Computed values

We ran ωB97M-V/SMD//B3LYP-D4 with 12 explicit outer waters on the reaction of [In(C3H4N2)2(H2O)4]³⁺ with C3H4N2 in water to yield [In(C3H4N2)3(H2O)3]³⁺ and H2O (ligand, in any protonation state: imidazole) (remark: this method missed its lab check; the method's mean absolute error on like measurements is 2.5 log units) and found that its log₁₀ K_bind (25 °C) is 2.6 and its standard Gibbs free energy change for the reaction at 25 °C is -15.0 kJ/mol.
We ran transition-state theory with Eckart tunneling on PBE0-D3(BJ)//ωB97X-D3(BJ) on the gas-phase abstraction Sb(N(CH3)2)3 + H → Sb(CH3NCH2)(N(CH3)2)2 + H2 and found that its log₁₀ of the rate coefficient in cm³ molecule⁻¹ s⁻¹ at 100 °C in the high-pressure limit is -10.3, its log₁₀ of the rate coefficient in cm³ molecule⁻¹ s⁻¹ at 200 °C in the high-pressure limit is -10.3, its log₁₀ of the rate coefficient in cm³ molecule⁻¹ s⁻¹ at 300 °C in the high-pressure limit is -10.3 and its log₁₀ of the rate coefficient in cm³ molecule⁻¹ s⁻¹ at 400 °C in the high-pressure limit is -10.3.